DFT results

Within HSE06 + SOC, mobile holes (h⁺) in LaInTeO₆ (P312) is found to have a thermopower S with 1e+18 carriers/cm³ at 300 K of 756 μV K⁻¹, a thermopower S with 1e+19 carriers/cm³ at 300 K of 558 μV K⁻¹, a thermopower S with 1e+20 carriers/cm³ at 300 K of 362 μV K⁻¹ and a thermopower S with 1e+21 carriers/cm³ at 300 K of 183 μV K⁻¹.